Calculated properties

* trigonal Mg$_{5}$P$_{2}$Te$_{2}$ in P$\bar{3}$m1: r2SCAN+rVV10 volume 22.2 Å³/atom
* YIn3N4 in Pmn21: r2SCAN volume 16.2 Å³/atom
* orthorhombic Ru$_{2}$O$_{5}$ in Pbcm: r2SCAN volume 10.6 Å³/atom
* monoclinic Ag$_{3}$ScGeO$_{5}$ in C2/m: r2SCAN volume 13.1 Å³/atom
* orthorhombic Ru$_{2}$AgP$_{3}$ in Pnma: r2SCAN+rVV10 volume 14.9 Å³/atom
* Ni2CoMoO6 (nickel cobalt molybdenum oxide) in C2/m, no. 12: r2SCAN+U volume 10.9 Å³/atom
* trigonal Ir$_{2}$O$_{3}$F in P321: r2SCAN volume 10.9 Å³/atom
* orthorhombic Hf$_{5}$Nb$_{3}$ in Pmmn: r2SCAN volume 20.8 Å³/atom
* tetragonal LaGa$_{3}$N$_{4}$ in I$\bar{4}$2m, no spin: r2SCAN volume 13.4 Å³/atom
* Sr2CuNiCoFeN4 in I4/mmm: r2SCAN volume 13.9 Å³/atom
* PtHfIrO6 in Pmn21: r2SCAN volume 11.6 Å³/atom
* orthorhombic Ag$_{3}$Sn$_{6}$As in Pmc2$_{1}$: r2SCAN volume 24.1 Å³/atom
* tetragonal Sn$_{3}$Ge$_{2}$ in I4$_{1}$/amd: r2SCAN volume 30.1 Å³/atom
* triclinic Cu$_{5}$MoO$_{4}$ in P$\bar{1}$: r2SCAN volume 11.5 Å³/atom
* monoclinic BiMo$_{2}$O$_{7}$ in P2$_{1}$/m: r2SCAN+U+rVV10 volume 13.6 Å³/atom
* orthorhombic Hf$_{3}$GeSi in Cmmm: r2SCAN volume 18.3 Å³/atom